DFT results

Within PET-OMat-S (machine-learned potential), Pb2CGe (P-4m2) is found to have an elastic constant C44 of 27.56 GPa, a ν_VRH of 0.351, a longitudinal wave velocity of the polycrystalline aggregate of 3.115 km s⁻¹, a transverse sound velocity v_t of the polycrystalline aggregate of 1.492 km s⁻¹ and a Debye temperature from elastic constants of 168.5 K.

wurtzite gallium(III) arsenide (P6₃mc) was studied in PET-OMat-S (machine-learned potential), where its elastic constant C44 equals 31.94 GPa.

InGa₂Sb₃ (P3m1) was studied in DFT-LDA, where its elastic constant C44 equals 23.96 GPa, its ν_VRH equals 0.283, its theoretical Vickers hardness (H_v, empirical model) equals 3.895 GPa, its longitudinal wave velocity of the polycrystalline aggregate equals 3.870 km s⁻¹, its transverse sound velocity v_t of the polycrystalline aggregate equals 2.128 km s⁻¹ and its Debye temperature from elastic constants equals 227.0 K.

LiCd₇ (P6̄m2) was studied in MACE-MPA-0 (machine-learned potential), where its elastic constant C44 equals 7.65 GPa, its ν_VRH equals 0.422, its longitudinal wave velocity of the polycrystalline aggregate equals 2.314 km s⁻¹, its transverse sound velocity v_t of the polycrystalline aggregate equals 0.850 km s⁻¹ and its Debye temperature from elastic constants equals 103.2 K.